With LAK on r2SCAN geometries, we obtain for an H atom (of a hydroxyl; nearest O at 0.967 and 2.29 Å; its O has In at 2.12 Å (which has 5 O), Zn at 2.19 Å (5 O), In at 2.32 Å (5 O)) at interstitial H (charge -1; as a hydroxyl; nearest metals Zn at 2.4 Å, In at 2.7 Å, Zn at 2.8 Å, In at 2.9 Å and In at 2.9 Å) in amorphous InGaZnO4 of low density (5.24 g/cm³) (remark: such values missed their lab check, which had only other elements; a learned potential made the glass; it may ionize in a larger cell; metals trap two of the electrons, and in HSE06 such forms are almost never as stable as charge +1) a quadrupole coupling C_Q of ²H of 0.294 MHz and a field-gradient asymmetry η of 0.03.